Simulation summary

compound & system & theory & remark & result \\
\hline
an isolated pair of neutral C and Ru atoms & lowest electronic state found, relative to the separate atoms & scalar-relativistic LDA & not checked against measurements & V(r = 0.15 Å) 8704.1 eV; V(r = 0.2 Å) 5127.0 eV; V(r = 0.25 Å) 3257.9 eV; V(r = 0.3 Å) 2137.8 eV; V(r = 0.35 Å) 1448.9 eV; V(r = 0.4 Å) 1014.4 eV \\
two-atom system of uncharged Cs and Tl in free space & lowest-energy state found, with respect to the isolated atoms & scalar-relativistic PBE0 & not checked against measurements & V(r = 0.9 Å) 601.2 eV; V(r = 1 Å) 382.5 eV; V(r = 1.1 Å) 247.4 eV \\
two-atom system of uncharged Si and K in free space & lowest-energy state found, with respect to the isolated atoms & scalar-relativistic ωB97M-V & not checked against measurements & V(r = 0.45 Å) 884.9 eV; V(r = 0.5 Å) 658.0 eV; V(r = 0.6 Å) 392.4 eV; V(r = 0.7 Å) 254.7 eV; V(r = 0.8 Å) 175.5 eV; V(r = 0.9 Å) 122.4 eV \\
two-atom system of uncharged B and Rb in free space & lowest-energy state found, with respect to the isolated atoms & scalar-relativistic CCSD(T) & not checked against measurements & V(r = 0.125 Å) 8777.0 eV; V(r = 0.15 Å) 6333.5 eV; V(r = 0.2 Å) 3650.8 eV; V(r = 0.25 Å) 2346.2 eV; V(r = 0.3 Å) 1619.8 eV; V(r = 0.35 Å) 1139.8 eV \\
an isolated pair of neutral K and Pd atoms & lowest electronic state found, relative to the separate atoms & scalar-relativistic CCSD(T) & not checked against measurements & V(r = 1.3 Å) 30.60 eV; V(r = 1.4 Å) 19.28 eV; V(r = 1.5 Å) 11.89 eV; V(r = 1.6 Å) 7.121 eV; V(r = 1.8 Å) 2.168 eV; V(r = 2 Å) 0.218 eV \\
two-atom system of uncharged K and I in free space & lowest-energy state found, with respect to the isolated atoms & scalar-relativistic LDA & not checked against measurements & V(r = 2 Å) 3.008 eV; V(r = 2.2 Å) -0.536 eV; V(r = 2.4 Å) -2.426 eV; V(r = 2.6 Å) -3.354 eV \\
an isolated pair of neutral Xe and Pb atoms & lowest electronic state found, relative to the separate atoms & scalar-relativistic CCSD(T) & not checked against measurements; lacks spin-orbit coupling, which matters here & V(r = 3.25 Å) -0.048 eV \\
two-atom system of uncharged Ar and Cs in free space & lowest-energy state found, with respect to the isolated atoms & scalar-relativistic Hartree-Fock & not checked against measurements & V(r = 2 Å) 9.320 eV; V(r = 2.2 Å) 5.152 eV; V(r = 2.4 Å) 2.818 eV; V(r = 2.6 Å) 1.537 eV; V(r = 2.8 Å) 0.847 eV; V(r = 3 Å) 0.481 eV \\